{"compound": "cubic (zinc-blende) ZnS(110) with one H₂S per top Zn, 1/3 dissociated as SH + H", "system": "etch step *Zn + *SH + HF(g) + H2O(g) → *Zn-F + H2O(g) + H2S(g) (HF turning SH into H2S, with H2O as the proton's relay), surface area of 1.22 nm² per cell", "method": "HSE06-D3(BJ)//r²SCAN+rVV10", "remark": "not checked against measurements; the product is barely a minimum; the reference surface relaxed to a lower form", "reaction energy from the separated reactants to the adsorbed products, before desorption [eV]": 0.13}
{"compound": "the reaction Rh(CH2CHCH2)(CO)2* + O* → Rh(CH2CHCH2)(CO)* + CO2* on Rh(100)", "method": "RPBE//rev-vdW-DF2", "remark": "this method puts whole depositions too far uphill", "energy of reaction with all species adsorbed separately [eV]": 0.51}
{"compound": "surface decomposition of AlH(CH₃)Cl* to Al(CH₃)Cl* + H* on the Al termination of NiAl(100)", "method": "RPBE//rev-vdW-DF2", "remark": "this method puts whole depositions too far uphill", "energy of reaction with all species adsorbed separately [eV]": -0.05}
{"compound": "the reaction SiClCH3* → SiCH3* + Cl* on Si-terminated Mo5Si3(110)", "method": "RPBE//rev-vdW-DF2", "remark": "not checked against measurements", "energy of reaction with all species adsorbed separately [eV]": -0.27}
{"compound": "scission of surface-bound CHNH₂ into surface-bound NH₂ and CH on the Si/Ti termination of Ti₅Si₃(0001)", "method": "r²SCAN+rVV10//rev-vdW-DF2", "remark": "not checked against measurements; run without spin, with rev-vdW-DF2's change with spin added; the program warned about an electronic state", "energy of reaction with all species adsorbed separately [eV]": -1.17}
{"compound": "bare Pt(111)", "system": "reaction Et* → CH2=CH2* + H* (ligand's decomposition on a metal; following C2H6 → Et* + H), 1.07 nm² cell", "method": "rev-vdW-DF2//r²SCAN+rVV10", "remark": "not checked against measurements; its electronic state is in doubt", "energy change of the reaction [eV]": -0.22}
{"compound": "fluorinated (111)-oriented slab of bixbyite In₂O₃ with 3.4 × 10¹⁴ fluorine atoms per cm²", "system": "ligand transfer F* + AlCl(CH3)2 → Cl* + AlF(CH3)2, which hands Cl to a top In atom (originally bonded to 3 O and 3 F), surface area of 1.78 nm² per cell", "method": "rev-vdW-DF2//r²SCAN+rVV10", "remark": "not checked against measurements", "ΔE_r from isolated reactants to desorbed products [eV]": -0.61, "reaction energy from the separated reactants to the adsorbed products, before desorption [eV]": -2.40, "desorption energy of the product molecule [eV]": 1.79}
{"compound": "the reaction Ir(EtCp)(chd)* + O* → Ir(cyclo[CH2CHCHCHCHCH])(EtCp)* + OH* on Ir(100)", "system": "chd: 1,3-cyclohexadiene", "method": "r²SCAN+rVV10//rev-vdW-DF2", "remark": "this method puts whole depositions too far uphill; an adsorbed state has a lower form, perhaps behind a barrier; an adsorbate's ring lies on the surface, and has nearly left its metal", "energy of reaction with all species adsorbed separately [eV]": -4.46}
{"compound": "HfSiO₄ (amorphous)", "system": "reaction Si-O + CH3OH → Si-OCH3 + H-O of one molecule with one Si-O bond, one scissile bond (1.6 Å, chosen for a low TS), attacked Si center bound to 4 O, leaving-group O to 1 Si and 1 Hf at 151° to the scissile bond", "method": "rev-vdW-DF2 on r²SCAN+rVV10 geometries", "remark": "the same calculation in r2SCAN+rVV10 missed its lab check on reaction energies; a learned potential made the glass; other bonds change too; the search is unsure in glasses with a metal; the attacked bond doesn't fully break", "reaction energy relative to the gas-phase molecule and the pristine glass (negative = exothermic) [eV]": -0.25}
{"compound": "Si₀.₅Ge₀.₅(100)-(2×1) with one F per dimer atom", "system": "etch step F(g) → F (on the site's own Ge), with the surface's Ge-Si and Ge-F parted, and Si-F formed (the first reaction of F• near the Ge-Si back bond of (*Si)GeF3; once the site has reacted with 2 F2), at a site where one Ge atom starts bonded to F at 1.70, F at 1.75, F at 1.75, F at 2.28, Si at 2.37 Å, 1.22 nm² cell", "method": "rev-vdW-DF2//r²SCAN+rVV10", "remark": "not checked against measurements; one random arrangement of the alloy", "reaction energy with the separated reactants as the zero of energy [eV]": -3.90}
{"compound": "Ga₂O₃ (amorphous)", "system": "reaction Ga-O + HCl → Ga-Cl + H-O of one molecule with one Ga-O bond, for one representative 2.01 Å Ga–O bond, attacked Ga coordinated by 6 O, leaving O by 3 Ga, at 107° and 131° to the breaking bond", "method": "PBE0-D3(BJ) on r²SCAN+rVV10 geometries", "remark": "the same calculation in r2SCAN+rVV10 missed its lab check on reaction energies; a learned potential made the glass; other bonds change too; the search is unsure in glasses with a metal; the molecule falls apart with no barrier", "reaction energy relative to the gas-phase molecule and the pristine glass (negative = exothermic) [eV]": 0.72}
{"compound": "reaction Hhfac* → hfac* + H* on Al/Cu-terminated η2-CuAl(001) (axes b < c < a)", "system": "Hhfac: hexafluoroacetylacetone (enol), hfac: hexafluoroacetylacetonate", "method": "r²SCAN+rVV10//rev-vdW-DF2", "remark": "not checked against measurements", "energy of reaction with all species adsorbed separately [eV]": -0.17}
{"compound": "reaction AlH2(hfac)* → AlH(hfac)* + H* on Cu(111)", "system": "hfac: hexafluoroacetylacetonate", "method": "r²SCAN+rVV10//rev-vdW-DF2", "remark": "this method puts whole depositions too far uphill; a bond is so stretched that an adsorbate may be little more than its pieces", "energy of reaction with all species adsorbed separately [eV]": -0.29}
{"compound": "reaction Mo(C6H6)2* + O* → Mo(cyclo[CCHCHCHCHCH])(C6H6)* + OH* on Mo(111)", "method": "rev-vdW-DF2", "remark": "this method puts whole depositions too far uphill; an adsorbate's ring lies on the surface, and has nearly left its metal", "energy of reaction with all species adsorbed separately [eV]": -3.29}
{"compound": "surface reaction SiH₃Cl(ads) → SiH₃(ads) + Cl(ads) on Ni/Si-terminated NiSi(111) initially covered with CH₂CHCH₂ at 1.7 per nm²", "system": "in-plane cell area 1.16 nm²", "method": "rev-vdW-DF2", "remark": "not checked against measurements", "energy of reaction with all species adsorbed separately [eV]": -1.24}
{"compound": "β-Si₃N₄(0001) with OH and NH coverages of 6.0 and 6.0 nm⁻²", "system": "etch step (*N)2(*NH)Si(OH) + HF(g) + NH3(g) → (*N)(*NH)SiF(OH) + *NH + NH3(g) (HF breaking the Si-N back bond (to *N), with NH3 as the proton's relay), simulation cell of 1.50 nm²", "method": "r²SCAN+rVV10", "remark": "not checked against measurements; the surface is metastable, as it has a lower form", "relative energy of the separated products (separated reactants = 0) [eV]": -0.15, "rxn energy (sep. reactants → sep. products, best site found) [eV]": -0.35, "reaction energy from separated reactants to adsorbed products [eV]": -0.51}
{"compound": "Na₂Si₂O₅ (amorphous)", "system": "reaction Na-O + HF → Na-F + H-O of one molecule with one Na-O bond, one 2.2 Å site chosen for low transition-state and product energies, attacked Na having 3 O nearest neighbours, leaving O having 1 Si and 2 Na, at angles of 87° and 145° to the bond", "method": "PBE0-D3(BJ) on r²SCAN+rVV10 geometries", "remark": "the same calculation in r2SCAN+rVV10 missed its lab check on reaction energies; a learned potential made the glass; other bonds change too; the search is unsure in glasses with a metal; the molecule falls apart with no barrier", "reaction energy relative to the gas-phase molecule and the pristine glass (negative = exothermic) [eV]": -1.95}
{"compound": "bare (001)-oriented monoclinic ZrO₂ surface", "system": "etch step *OH + *OH → *O + H2O(g) (H2O forming from OH and a neighbouring OH; once the site has reacted with 2 HCl), simulation cell of 1.07 nm²", "method": "RPBE//r²SCAN+rVV10", "remark": "not checked against measurements; the initial surface may have a lower form; the surface is metastable, as it has a lower form", "energy change on reaction to the separated products [eV]": 1.01}
{"compound": "reaction HCOOH* → CHOH* + O* on Ru(101̄5) precovered with 2.2 TMM per nm²", "system": "1.35 nm² cell, tmm: trimethylenemethane", "method": "r²SCAN+rVV10//rev-vdW-DF2", "remark": "not checked against measurements; the layer rearranges into a lower form than its reference; an adsorbed state may be short-lived; the layer has a lower arrangement that the search missed; the search may have missed a lower arrangement of the layer", "energy of reaction with all species adsorbed separately [eV]": -0.69}
{"compound": "Zr₂Al₂O₇ (amorphous)", "system": "reaction Al-O + H2 → Al-H + H-O of one molecule with one Al-O bond, attack on Al in one AlO5 unit, breaking a representative 2.08 Å bond to O with 2 Al and 2 Zr neighbors at 91°, 94° and 109° to that bond", "method": "PBE0-D3(BJ) on r²SCAN+rVV10 geometries", "remark": "the same calculation in r2SCAN+rVV10 missed its lab check on reaction energies; a learned potential made the glass; other bonds change too; the search is unsure in glasses with a metal", "reaction energy relative to the gas-phase molecule and the pristine glass (negative = exothermic) [eV]": 1.04}
{"compound": "bare W(110) facet", "system": "reaction Si2H6 → SiH3* + SiH3* (dissociative adsorption), A = 1.13 nm² per surface cell", "method": "r²SCAN+rVV10", "remark": "not checked against measurements", "reaction energy with the separated reactants as the zero of energy, to the product [eV]": -5.68}
{"compound": "otherwise clean GaAs(110)", "system": "reaction SiH3* → SiH2* + H* (decomposition of an adsorbed fragment; the group's H moves to a surface Ga atom that is two bonds from its site, and its Si atom bonds to a surface As atom that is three or more bonds from its site) at two bonded surface atoms (Ga-SiH3 and As-H), 1.35 nm² cell", "method": "RPBE//r²SCAN+rVV10", "remark": "not checked against measurements", "energy change of the reaction [eV]": 0.33, "reaction energy into the product at the optimal site identified [eV]": 0.19}
{"compound": "the reaction SiClI2* → SiClI* + I* on Mo/Si-terminated tetragonal MoSi2(110)", "method": "rev-vdW-DF2", "remark": "not checked against measurements", "energy of reaction with all species adsorbed separately [eV]": -0.08}
{"compound": "reaction Hf(MeCp)(NH3)* → Hf(NH3)* + (MeCp)* on Hf/N-terminated HfN(100)", "method": "r²SCAN+rVV10//rev-vdW-DF2", "remark": "this method puts whole depositions too far uphill", "energy of reaction with all species adsorbed separately [eV]": 0.67}